Simulation summary

DFT-r2SCAN predicts that a (1 3 2) slab of Ga₂InTi₆ in C2/m has a surface energy σ of 1.74 J/m2.